DFT results

[HSE] BaZn(BO₃)F (P-6, hexagonal), O 1s XPS peak: electron binding energy with the valence band edge Ev taken as zero = 527.41 eV
[HSE] Mo₂SeS₃ (P3m1, trigonal), Se 3d5/2 XPS peak: electron binding energy with the valence band edge Ev taken as zero = 53.33 eV
[HSE] orthorhombic SiS₂ (Ibam, orthorhombic), S 2p3/2 XPS peak: electron binding energy with the valence band edge Ev taken as zero = 160.78 eV
[HSE] HfSe3 (P21/m), Se 3d5/2 core level: electron binding energy with the valence band edge Ev taken as zero = 53.07 eV